Calculated properties

With hybrid DFT (HSE06), we obtain for a (100) surface slab of strontium peroxide (≈10 Å thick, O → Se substitution at the outermost O sites) a calculated Eg (direct) of 2.655 eV.
Calculations on the (100) surface of Tl2CdGeS4 [I-42m] (7.7 Å film) with DFT (r2SCAN) yield a calculated Eg (direct) of 1.736 eV.
Calculations on arsenopyrite-type iridium pernitride with DFT (r2SCAN) yield a calculated Eg (direct) of 1.036 eV.
With DFT (r2SCAN), we obtain for K2PdS2 [Cmc2_1, orthorhombic] a calculated Eg (direct) of 1.765 eV.
With hybrid DFT (HSE06), we obtain for the (001) BaZnSe2 surface [Pnma, orthorhombic] (t_film = 15.2 Å) a calculated Eg (direct) of 2.625 eV.
With hybrid DFT (HSE06), we obtain for K2PtH4 [P4_2/mnm, tetragonal] a calculated Eg (direct) of 4.417 eV.
Calculations on CsZnInP2 [C2/m] with MS-PBEl yield a calculated Eg (direct) of 1.259 eV.
With hybrid DFT (HSE06), we obtain for the (100) Pb2Sn2SeTe3 surface [C2/m, monoclinic] (t_film = 21.8 Å) a calculated Eg (direct) of 0.726 eV.